With RPBE ΔSCF on r2SCAN+rVV10 geometries, we obtain for a B atom (in BH2; bonded to 2 H, and to 4 Ta of the surface) of the adsorbed product of the step BH3 → BH2* + H* on clean Ta(110) (surface concentration Γ = 0.81 nm⁻²) (remark: its lab check passed, but had no case like this; the product may have lower forms) a B 1s core-level binding energy relative to EF (calibrated against one experimental peak) of 188.08 eV.
Calculations on a B atom (in BCl2; bonded to 2 Cl, and to N and Ti of the surface) of the adsorbed product of the step BCl3 → BCl2* + Cl* on bare TiN(100) (coverage 0.86 per nm²) with r2SCAN ΔSCF on r2SCAN+rVV10 geometries (remark: its lab check passed, but had no case like this; the product may have lower forms) yield a B 1s core-level binding energy relative to EF (calibrated against one experimental peak) of 190.45 eV.